According to rev-vdW-DF2, the reaction NbH2(Cp)* → NbH(Cp)* + H* on Si-terminated NbSi2(10-12) has a niobium-hydrogen distance in the activated complex (bond being broken) of 2.45 angstrom, a magnitude of the TS imaginary frequency with the slab atoms held fixed of 289 1/cm, a net adsorbate charge at the transition state from Bader analysis of 0.04 e and a ZPE(TS) − ZPE(reactant state) of -0.04 eV.